IrTaO4 (space group I41md), (100) surface
functional: DFT-r2SCAN
surface energy: 1.3 J/m2

tetragonal BePbP2 (space group I-42d), (001) slab
functional: DFT-r2SCAN
surface energy: 0.7 J/m2

perovskite-type EuRh3B, (100) slab
functional: r²SCAN+rVV10
surface energy: 2.2 J/m2

MnRhGe (space group Pnma), (201) surface
functional: DFT-r2SCAN
surface energy: 1.5 J/m2

trigonal GeSiTe3 (space group P-31m), (10-13) slab
functional: r²SCAN+D4
surface energy: 0.2 J/m2

W4Mo (space group I4/m), (310) surface
functional: DFT-r2SCAN
surface energy: 3.4 J/m2

monoclinic C6O10N10F2 (space group P2_1/c), (011) slab
functional: r²SCAN+rVV10
surface energy: 0.1 J/m2

orthorhombic Mn2Pt5Ga (space group Cmmm), (111) slab
functional: DFT-r2SCAN
surface energy: 1.9 J/m2

Pt3S4 (space group R-3m), (0001) surface
functional: vdW-DF-cx
surface energy: 0.3 J/m2

La2Ni9Al (space group Cmmm), (201) surface
functional: DFT-r2SCAN
surface energy: 1.8 J/m2

cubic V6MnSi (space group Pm-3), (100) slab
functional: DFT-r2SCAN
surface energy: 2.6 J/m2

Zr3NiAs2 (space group Pnma), (101) surface, no spin
functional: DFT-r2SCAN
surface energy: 1.7 J/m2

monoclinic Lu2Ge2O7 (space group C2/m), (20-1) slab
functional: DFT-r2SCAN
surface energy: 1.1 J/m2

tetragonal MgBe7Cd8Sn16P32 (space group P-4), (110) slab
functional: DFT-r2SCAN
surface energy: 0.8 J/m2

cubic ZnAl3 (space group Pm-3m), (111) slab
functional: DFT-r2SCAN
surface energy: 0.8 J/m2

orthorhombic ErBiO3 (space group Ibca), (110) slab
functional: r²SCAN+rVV10
surface energy: 0.9 J/m2

orthorhombic V20RuSi4C7 (space group Cmm2), (100) slab
functional: DFT-r2SCAN
surface energy: 2.7 J/m2

orthorhombic ScHf3Si4 (space group Pmm2), (110) slab
functional: DFT-r2SCAN
surface energy: 1.6 J/m2

monoclinic Cu2Ga2TeS3 (space group C2), (11-1) slab
functional: DFT-r2SCAN
surface energy: 0.4 J/m2

CuInSnS4 thiospinel (space group Imma), (121) slab
functional: r²SCAN+rVV10
surface energy: 0.6 J/m2

trigonal Ca5Nb4O15 (space group P-3m1), (10-13) slab
functional: r²SCAN+rVV10
remark: perhaps lowered by a distortion
surface energy: 1.5 J/m2

PrAu2In (space group Fm-3m), (331) surface
functional: DFT-r2SCAN
surface energy: 0.9 J/m2

monoclinic Mg2Sn2As3P (space group C2), (31-1) slab
functional: r²SCAN+rVV10
surface energy: 0.8 J/m2

Ca2MnPt2 (space group Immm), (001) surface
functional: DFT-r2SCAN
surface energy: 0.9 J/m2